Calculations on Pt substituting for Pb in rock-salt PbSe (Fm-3m) (6.25% Pt) with HSE (remark: doubtful: the moment doesn't fit the electron count, so bands are partly filled on this k-mesh) yield a theoretical energy of the lowest unoccupied state relative to the highest occupied state of 0.000 eV, a total spin moment m_s of the cell of 1 Bohr magnetons and a largest on-site spin moment of 0.350 Bohr magnetons. With BLYP, we obtain for Bi(Mo) in HfMoO4 (I4_1/amd, #141) (1 in 4) a theoretical energy of the lowest unoccupied state relative to the highest occupied state of 0.000 eV. With HSE06+D3(BJ), we obtain for Mn(Te) in hexagonal GaTe (P6_3/mmc, #194) (1 in 16) a theoretical energy of the lowest unoccupied state relative to the highest occupied state of 0.195 eV, a total spin moment m_s of the cell of 3 Bohr magnetons and a largest on-site spin moment of 4.137 Bohr magnetons. Calculations on Nb(Sn) in rock salt SeSn (12.5% Nb) with r2SCAN0 (remark: doubtful: the moment doesn't fit the electron count, so bands are partly filled on this k-mesh) yield a theoretical energy of the lowest unoccupied state relative to the highest occupied state of 0.000 eV, a total spin moment m_s of the cell of 2.75 Bohr magnetons and a largest on-site spin moment of 2.091 Bohr magnetons. With LDA, we obtain for Cd(Ti) in 1T-S2Ti (1 in 9) a theoretical energy of the lowest unoccupied state relative to the highest occupied state of 0.000 eV. With HSE, we obtain for In(P)^0 in GaInPSb (I2_12_12_1, #24) (32-atom cell) a theoretical energy of the lowest unoccupied state relative to the highest occupied state of 0.000 eV. Calculations on Au(Hf) in OII-HfO2 (1 in 8) with DD-RSH-CAM yield a theoretical energy of the lowest unoccupied state relative to the highest occupied state of 2.682 eV, a total spin moment m_s of the cell of 1 Bohr magnetons and a largest on-site spin moment of 0.431 Bohr magnetons. With HSE, we obtain for V substituting for Si in 3C-SiC (F-43m) (3.7% V) a theoretical energy of the lowest unoccupied state relative to the highest occupied state of 1.392 eV, a total spin moment m_s of the cell of 1 Bohr magnetons and a largest on-site spin moment of 1.009 Bohr magnetons. Calculations on a neutral Sb vacancy (next to 4 In) in In5GaSb6 (P2) (24-atom cell) with HSE yield a theoretical energy of the lowest unoccupied state relative to the highest occupied state of 0.000 eV. With DD-RSH-CAM, we obtain for Mo(Ta) in wolframite-type O4ScTa (1 in 4) a theoretical energy of the lowest unoccupied state relative to the highest occupied state of 3.320 eV, a total spin moment m_s of the cell of 1 Bohr magnetons and a largest on-site spin moment of 0.614 Bohr magnetons. Calculations on V(As)^0 in AsSr (Immm, #71) (32-atom cell) with LDA yield a theoretical energy of the lowest unoccupied state relative to the highest occupied state of 0.000 eV. Calculations on Ge(Sb) (site 1 of 4) in AlAs2In3Sb2 (Cm, #8) (1 in 8) with optPBE-vdW yield a theoretical energy of the lowest unoccupied state relative to the highest occupied state of 0.000 eV.